First-principles data

Hf3SnO8 (I-42m)
functional: HSEsol
calculated VBM–CBM gap: 5.11 eV